Calculations on a (001)-oriented surface of tetragonal WPd4 intermetallic [No. 87] (9.6 Å slab) with r2SCAN meta-GGA yield a surface energy γ of 2.28 J m⁻². Calculations on a Cl-for-S substitution (Cl_S) (site 2 of 5) in monoclinic Pb8S5Se3 [No. 6] (1 of 10 replaced) with GGA-PBEsol yield an energy of substitution of -0.23 eV. Calculations on monoclinic Cu4Zn2Sn2SeS7 [No. 8] (pair arrangement: intermediate) with GGA-PBEsol (remark: doubtful: the reference from which the result counts may be unsound) yield an E_int of the pair (< 0 for attraction) of -0.006 eV. Calculations on a neutral vacant Hf site (Va_Hf) (site 1 of 3) in orthorhombic Hf5In3 intermetallic [No. 65] (in the indium-rich limit, using a cell of 32 atoms) with r2SCAN meta-GGA yield an energy of formation of 1.51 eV. Calculations on a Bi-for-Si substitution (Bi_Si) (site 1 of 3) in HP2-silicon disulfide (1 of 12 replaced) with HSE06 hybrid DFT (remark: doubtful: a missing or small moment may come from starting with too little spin, or none) yield a calculated largest energy gap near the Fermi level of 2.277 eV, a calculated ε(lowest unoccupied) − ε(highest occupied) of 0.000 eV, a total spin magnetic moment of the cell of 0.000 μ_B and a largest atomic spin magnetic moment of 0.000 μ_B. With r2SCAN meta-GGA, we obtain for a neutral Rh-on-Sc antisite (next to 4 Al, 4 Rh and 6 Sc) in Sc3Rh2Al [P4/mmm] (24-atom cell) a near-Fermi-level density of states (DOS, window half-width ≈ 0.4 eV) of 0.509 states/eV per atom. Calculations on Lu substituting for Ba in Ba2LaNbO6 [C2/m] (1 in 6) with r2SCAN+D3(BJ)-ATM yield an energy of substitution of 1.12 eV. Calculations on the (010) surface of Zr6FeCo5 [Cmmm] (13.3 Å film) with r2SCAN meta-GGA yield an electron work function of 3.95 eV.